Ti5Si3O (P63/mcm), neutral Si vacancy, 36-atom cell, from the pure elements; OFR2 (remark: doubtful: it includes the strain energy of another functional's geometry); E_f: 3.4 eV
SnHgAs2 (I-42d), neutral point defect He_i, supercell size: 32 atoms, reference: pure elements; DFT (PBEsol); E_f: 0.6 eV
SnTl2MgTe4 (I-42m), neutral point defect Sn_i, supercell size: 32 atoms, reference: pure elements; WC (remark: doubtful: it includes the strain energy of another functional's geometry); E_f: 1.2 eV
RbScIn2Cl6 (R3), neutral In vacancy (site 1 of 2), 30-atom cell, from the pure elements; N12 (remark: doubtful: it includes the strain energy of another functional's geometry); E_f: 0.7 eV
GaV5B2 (I4/mcm), neutral point defect Vac_B, supercell size: 32 atoms, reference: pure elements; SCAN+rVV10 (remark: doubtful: it includes the strain energy of another functional's geometry); E_f: 3.5 eV
In3Sc10Te3 (P-62m), neutral point defect V_Sc (next to 3 In, 2 Sc and 3 Te), supercell size: 32 atoms, reference: pure elements; MACE-MPA-0 (machine-learned potential); E_f: 1.2 eV
Sn2Ge3SeTe4 (Cm), neutral point defect V_Te (site 1 of 4), supercell size: 30 atoms, reference: pure elements; PET-OMAD-S (machine-learned potential) (remark: doubtful: it includes the strain energy of another functional's geometry); E_f: 2.5 eV
SnGe9Si2 (P-4m2), neutral point defect F_i, supercell size: 48 atoms, reference: pure elements; DFT (r2SCAN); E_f: -2.0 eV
Zr2Hf2S5Se3 (P3m1), neutral point defect S_i, supercell size: 36 atoms, reference: pure elements; HSE06+D3(BJ) (remark: doubtful: it includes the strain energy of another functional's geometry); E_f: 0.7 eV
MoW4Ta2 (Cm), neutral point defect Ta_W (site 1 of 4), supercell size: 28 atoms, reference: pure elements; OFR2 (remark: doubtful: it includes the strain energy of another functional's geometry); E_f: -0.1 eV
Zn12In (C2/m), neutral In-on-Zn antisite (site 3 of 3), 26-atom cell, In-rich; DFT (PBEsol); E_f: 0.3 eV
Pb2UTeO8 (P21/c), neutral point defect V_O (site 1 of 4), supercell size: 24 atoms, reference: pure elements; SevenNet-l3i5 (machine-learned potential); E_f: 2.6 eV
TiNbWRu (Pmmm), neutral Ru-on-W antisite, 32-atom cell, from the pure elements; hybrid DFT (HSE06) (remark: doubtful: it includes the strain energy of another functional's geometry); E_f: -1.8 eV
NaLiTa2S4 (P-3m1), neutral Li-on-Na antisite, 72-atom cell, from the pure elements; hybrid DFT (HSE06) (remark: doubtful: it includes the strain energy of another functional's geometry); E_f: -0.1 eV
PtCaP (Pmc21), neutral point defect B_i, supercell size: 24 atoms, reference: pure elements; PET-OMat-S (machine-learned potential); E_f: 1.7 eV
In4PAsSb2 (I-42m), neutral As-on-Sb antisite, 32-atom cell, from the pure elements; r2SCAN+D3(BJ)-ATM; E_f: -0.4 eV
Bi2Sb2STe5, neutral point defect V_Te (site 3 of 5) in a sheet, supercell size: 20 atoms, reference: pure elements; r2SCAN+D3(BJ) (remark: doubtful: it includes the strain energy of another functional's geometry); E_f: 1.4 eV
PNO (I212121), neutral point defect V_N, supercell size: 48 atoms, reference: pure elements; r2SCAN+rVV10; E_f: 3.3 eV
Al2HgS4 (I-4), neutral point defect V_S, supercell size: 35 atoms, reference: pure elements; DFT (r2SCAN); E_f: 2.6 eV
CsKIn2I4 (P2/m), neutral In vacancy (site 2 of 2), 32-atom cell, from the pure elements; DFT (PBEsol); E_f: 0.9 eV
AlGaIn2Sb4 (Pm), neutral point defect V_Al (site 1 of 2), supercell size: 32 atoms, reference: pure elements; DFT (r2SCAN) (remark: doubtful); E_f: 2.6 eV
Pt6TiY (P4/mmm), neutral point defect V_Pt (next to 8 Pt, 2 Ti and 2 Y), supercell size: 32 atoms, reference: pure elements; PET-MAD-S 1.6 (machine-learned potential); E_f: 1.9 eV
Sn2Zr3HfN2 (P3m1), neutral point defect V_N (next to 3 Hf and 3 Zr), supercell size: 32 atoms, reference: pure elements; OFR2 (remark: doubtful: it includes the strain energy of another functional's geometry); E_f: 3.9 eV
NiRhBa2 (R3m), neutral point defect V_Ba (site 1 of 2), supercell size: 28 atoms, reference: pure elements; DFT (PBEsol); E_f: 2.5 eV